- orthorhombic VOCl (No. 59), free-standing 2D crystal, 1-layer: r²SCAN+rVV10 valence band maximum below the vacuum level 5.61 eV
- tetragonal Al₄ZnPd(100) (No. 97), 12.4 Å thick: WC (remark: doubtful) electronic density of states near the Fermi level (within about 0.2 eV) 0.397 states/eV per atom
- tetragonal ordered Sn₀.₅Si₀.₅O₂(110) (No. 141), 4.6 Å thick: HSE06@PBE electron affinity 5.92 eV
- tetragonal HfTiCN(110) (No. 123), 6.7 Å thick: GGA-PBEsol (remark: doubtful: it includes the strain energy of another functional's geometry) γ_surf 1.87 J/m2
- rhombohedral ZnSiN₂(11-20) (No. 160), 4.6 Å thick: PBEsol+D3(BJ) valence band maximum below the vacuum level 5.61 eV
- B20 MnSi (P213): GGA-PBE electronic density of states near the Fermi level (within about 0.2 eV) 0.618 states/eV per atom, spin polarization P close to the Fermi level -51.88 %, largest atomic spin magnetic moment 0.995 μB; vs expt.: ordered moment = 0.4 μB (B20, for Mn, approximate, low-temperature helical phase)
- orthorhombic NbScSi (No. 69): AM05 electronic density of states near the Fermi level (within about 0.4 eV) 0.635 states/eV per atom
- Li2Si2O5 (Ccc2), neutral Si interstitial, 36-atom cell: HSE06@PBE calculated max. energy gap near EF 3.541 eV, calculated occupied-unoccupied gap 3.541 eV